Simulation summary

crystal  symmetry  system  theory  remark  result
Ti3IrPdIn3  P-6, No. 174  substitutional Zr impurity at the Ti site, 1 out of 9  DFT-HSE06  -  energy of substitution -0.43 eV
Bi2S3O12  C2/c  As substituting for O (site 1 of 6), 1 in 24  DFT-PBEsol  -  total magnetic moment per cell 1 Bohr magnetons; largest single-site spin moment (m_max) 0.393 Bohr magnetons
Sc2PBi  R-3m, No. 166  substitutional Zr impurity at the Sc site, 1 out of 14  DFT-r2SCAN  -  cell parameter a 3.927 Å; lattice parameter c 20.23 Å; mean dopant-site bond length (CN = 3) 2.659 Å; relative change in mean atomic volume -0.225 %
Ca5Ir3S12  P-62m, No. 189  -  DFT-PBEsol  -  atomic volume 19.5 Å³ per atom
CoPt2Ni3  P3m1, No. 156  (11-20) surface plane, film 6.6 angstroms in thickness  DFT-r2SCAN  -  mean density of states in a window of roughly ±0.2 eV centred on E_F 0.809 states/eV per atom; spin polarization ratio near the Fermi energy -60.85 %; largest single-site spin moment (m_max) 2.156 Bohr magnetons
ZrV2Te6  C2/m, No. 12  sheet, 2 monolayers  HSE06+D3(BJ)  doubtful: the cells may differ in a second way, such as a distortion that only some of them made, so their differences needn't come from the stated change  magnetic moment 0.35 Bohr magnetons per atom
ZrTa2Al4  I4/mmm, No. 139  -  r2SCAN+SOC  -  mean density of states in a window of roughly ±0.2 eV centred on E_F 0.269 states/eV per atom
A15 Mo3Pt  -  substitutional Mn impurity at the Mo site, 1 out of 24  DFT-PBEsol  -  mean density of states in a window of roughly ±0.4 eV centred on E_F 0.981 states/eV per atom; spin polarization ratio near the Fermi energy -2.69 %; total magnetic moment per cell 1.713 Bohr magnetons; largest single-site spin moment (m_max) 2.218 Bohr magnetons
SrCa2LaIr  P2/m  Fe substituting for Ir, 1 in 6  DFT-HSE06  -  mean density of states in a window of roughly ±0.4 eV centred on E_F 0.616 states/eV per atom; spin polarization ratio near the Fermi energy -0.24 %; largest single-site spin moment (m_max) 3.102 Bohr magnetons
BaMgY2O5  Immm  (100) surface, 7.5 Å film  DFT (LDA)  -  ionisation energy 4.42 eV
ZrSn2O6  P-31m  neutral Sn vacancy, 27-atom cell  DFT (LDA)  -  total magnetic moment per cell 4 Bohr magnetons; largest single-site spin moment (m_max) 0.515 Bohr magnetons
H3OBr  R3m, No. 160  sheet, 1 ML  DFT (LDA)  -  theoretical E_g 5.14 eV
Al3SbAs2  Cmcm, No. 63  -  DFT-r2SCAN  -  mean density of states in a window of roughly ±0.4 eV centred on E_F 0.267 states/eV per atom; arithmetic mean of the Voigt and Reuss shear moduli 32.35 GPa; aggregate Young's modulus Y (VRH) 85.58 GPa; AlAs–AlSb mixing energy (P63/mmc endmembers as reference) 22.03 meV per atom; Poisson's ratio ν_H in the Hill approximation 0.323; speed of sound (longitudinal, polycrystalline) 5.017 km s⁻¹
LiCeCu2P2  P-3m1, No. 164  -  DFT (LDA)  -  magnetic moment 0.12 Bohr magnetons per atom
Co2Pt4AuCu  P4mm, No. 99  -  PBEsol+DMFT  -  max. long-lived d moment (PM state) 1.455 Bohr magnetons; largest instantaneous d-shell moment m_inst 1.847 Bohr magnetons
CeCuOS  P4/nmm  (100) surface, 3.8 Å film  DFT-PBEsol  -  conduction band minimum below the vacuum level 3.63 eV
ScSH  P-6m2, No. 187  (11-20) surface plane, film 6.9 angstroms in thickness  DFT-r2SCAN  -  ionisation energy 5.53 eV
Sr2Ga3  Fdd2  (100) surface, 15.6 Å film  DFT-r2SCAN  -  theoretical E_g 0.00 eV
InAl2Sb3  C2  (100) surface, 13.3 Å film  DFT-r2SCAN  -  conduction band minimum below the vacuum level 3.93 eV
In2SbBi  I-42d, No. 122  neutral In-site vacancy, simulation box of 32 atoms  DFT-HSE06  -  theoretical HOMO-LUMO energy gap ΔE_HL 0.000 eV
Sr2Ni3Pd3Sn  P1, No. 1  -  BLYP  -  mean density of states in a window of roughly ±0.4 eV centred on E_F 0.904 states/eV per atom; Sr2Pd6Sn–Sr2Ni6Sn mixing energy (C2/m endmembers as reference) 15.47 meV per atom
Ti3In  -  (001) film, ~10 Å slab cut parallel to {10-10} of the hexagonal parent structure, with Al occupying the outermost In sites  DFT-r2SCAN  -  mean density of states in a window of roughly ±0.2 eV centred on E_F 1.034 states/eV per atom
LaPdAgSn2  P4/nmm  -  r2SCAN+SOC  doubtful: it includes the strain energy of another functional's geometry  enthalpy of formation -0.70 eV/atom
GaAlS3  -  neutral S-site vacancy (next to 3 Al and 1 Ga) in a sheet, simulation box of 20 atoms  DFT (LDA)  -  theoretical largest energy gap near the Fermi level 2.168 eV; theoretical HOMO-LUMO energy gap ΔE_HL 2.168 eV
Ni4Zn3Ge  Fmmm, No. 69  -  DFT-PBEsol  -  mean density of states in a window of roughly ±0.4 eV centred on E_F 0.478 states/eV per atom
Ca2AlGaO5  P1, No. 1  -  N12  -  theoretical E_g 3.24 eV
Mg2MnI6  -  sheet  vdW-DF-C09  -  largest single-site spin moment (m_max) 4.458 Bohr magnetons
Rb2NiBr4Cl2  I4/mmm, No. 139  (101) surface plane, film 17.3 angstroms in thickness  DFT-HSE06  doubtful: this k-mesh is coarse for a metal  conduction band minimum below the vacuum level 5.63 eV
Mg2SeI2  -  substitutional Te impurity at the Se site in a sheet, 1 out of 9  r2SCAN+D3(BJ)-ATM  -  ionisation energy 6.43 eV
RbTiSe2  C2/c, No. 15  (001) surface plane, film 5.5 angstroms in thickness  GAM  -  magnetic moment 0.25 Bohr magnetons per atom
Mg3Zn4Se7  R3m, No. 160  -  DFT-PBEsol  -  theoretical largest energy gap near the Fermi level 1.455 eV; theoretical HOMO-LUMO energy gap ΔE_HL 1.455 eV
Ca4AlSn3  C2/c, No. 15  substitutional Sc impurity at the Ca site, 1 out of 16  DFT (LDA)  -  mean density of states in a window of roughly ±0.4 eV centred on E_F 0.349 states/eV per atom